Formula; Case; Method; Length of the new N-P bond in the product [Å]
β-Si3N4(0001) with 6.0 NH2 and 6.0 NH per nm²; "etch step (*N)SiF3 + PF3(g) → *N(PF2) + SiF4(g) (PF3 breaking the last Si-N back bond; once the site has reacted with 2 HF), 1.50 nm² cell"; r²SCAN+rVV10; 1.68